DFT results

[transition-state theory on HSE06-D3(BJ)//r2SCAN+rVV10] amorphous SiO₂ film surface with an areal OH density of 4.1/nm², reaction C3H9Si* + H2O → C3H10OSi + H* at a full inhibitor layer of (dimethylamino)trimethylsilane (bound by SiMe3(NMe2) + H* → SiC3H9* + C2H7N; 2.8 per nm²), supercell area 1.45 nm², p_gas = 10 Pa (remark: r2SCAN+rVV10 missed its lab check on layers' densities and losses; one patch of a glass that a learned potential made; the loss may only thin the layer; the slab has a lower form): log10 of the net rate per site in s⁻¹, ignoring competing reactions (150 °C) = -15.0, log10 of the net rate per site in s⁻¹, ignoring competing reactions (250 °C) = -12.0, log10 of the net rate per site in s⁻¹, ignoring competing reactions (350 °C) = -10.0, log10 of the net rate per site in s⁻¹, ignoring competing reactions (450 °C) = -8.5
[ωB97M-V//ωB97X-D3(BJ)] gaseous GaBr3, name: gallium tribromide (remark: not checked against measurements): adiabatic ionization energy = 10.38 eV, vertical electron affinity = 0.72 eV, adiabatic electron affinity = 2.04 eV, anion vertical detachment energy = 3.21 eV
[binary-encounter-Bethe (BEB) theory on Hartree-Fock orbitals with an ωB97M-V threshold] gaseous BMe2(NEtMe), name: (ethylmethylamino)dimethylborane (remark: not checked against measurements): total electron-impact ionization cross section at 70 eV = 17.9 Å², total electron-impact ionization cross section at 100 eV = 17.4 Å², total electron-impact ionization cross section at 200 eV = 13.8 Å², total electron-impact ionization cross section at 500 eV = 8.09 Å², total electron-impact ionization cross section at 1000 eV = 4.90 Å²
[rev-vdW-DF2] CHNH/MoSi₂(110) (tetragonal phase, Mo/Si-terminated): shortest bond from adsorbate C to surface Si = 1.88 Å, shortest bond from adsorbate C to surface Mo = 2.22 Å, shortest bond from adsorbate N to surface Si = 1.86 Å, shortest bond from adsorbate N to surface Mo = 2.21 Å, C-H bond length within the adsorbate = 1.09 Å, C-N bond length within the adsorbate = 1.40 Å